Calculated properties

* VPt₃ (#221), strontium atom occupying a vanadium lattice site, 1 of 8 replaced: PBEsol substitution energy E_sub 0.7 eV
* Ta4Cr2C3 (P3m1), W substituting for Ta (site 4 of 4), 1 in 16: HSE06 substitution energy E_sub 0.9 eV
* La4Zn3Si5 (P-6m2), Ga substituting for Zn (site 1 of 2), 1 in 9: r²SCAN+SOC (remark: doubtful: it includes the strain energy of another functional's geometry) substitution energy E_sub -0.5 eV
* 2Ha-TaSe₂, strontium atom occupying a tantalum lattice site, 1 of 8 replaced: r²SCAN+D3(BJ) substitution energy E_sub 1.6 eV
* LaNbPO (#129), nitrogen atom occupying an oxygen lattice site, 1 of 8 replaced: PBEsol substitution energy E_sub 4.5 eV
* Ga₇P₃As₄ (#44), tin atom occupying a gallium lattice site (site 4 of 7), 1 of 14 replaced: r²SCAN+rVV10 substitution energy E_sub 1.9 eV
* Ti5Ge3 (P63/mcm), Cu substituting for Ge, 1 in 12: PET-OMat-S (machine-learned potential) substitution energy E_sub 2.1 eV
* tetragonal SrTiO₃, yttrium atom occupying a titanium lattice site, 1 of 8 replaced: MACE-MPA-0 (machine-learned potential) substitution energy E_sub 1.9 eV
* SiN2 (Pa-3), As substituting for Si, 1 in 8: vdW-DF-cx (remark: doubtful: it includes the strain energy of another functional's geometry) substitution energy E_sub 6.1 eV
* YAg₇Al₅ (#5), gallium atom occupying an aluminum lattice site (next to 6 Ag and 4 Al), 1 of 10 replaced: r²SCAN substitution energy E_sub 0.1 eV
* AgGaSTe (Cc), Ge substituting for Ga, 1 in 8: PBEsol substitution energy E_sub 1.5 eV
* ordered Sn₀.₃₇₅Ge₀.₆₂₅Se₀.₂₅Te₀.₇₅ (#8), antimony atom occupying a tellurium lattice site (site 1 of 6), 1 of 18 replaced: PBEsol substitution energy E_sub 0.7 eV
* D022 TaAl₃, gold atom occupying an aluminum lattice site (site 1 of 2), 1 of 27 replaced: r²SCAN+SOC substitution energy E_sub 0.6 eV
* FeIr3 (P4/mmm), W substituting for Fe, 1 in 8: OFR2 (remark: doubtful: it includes the strain energy of another functional's geometry) substitution energy E_sub -1.4 eV
* bcc Mo, lithium substitutional, 1 of 32 replaced: N12 (remark: doubtful) substitution energy E_sub 1.0 eV
* CaZrIr₄Si₄ (#123), palladium atom occupying an iridium lattice site, 1 of 12 replaced: r²SCAN+SOC (remark: doubtful: it includes the strain energy of another functional's geometry) substitution energy E_sub 0.6 eV